Within r²SCAN, electron self-trapping in Mo3Lu2O12 (No. 60) is found to have a trapping energy of 0.71 eV, a level below conduction band of 1.82 eV, a distortion energy of 1.11 eV and a hopping barrier of 0.23 eV.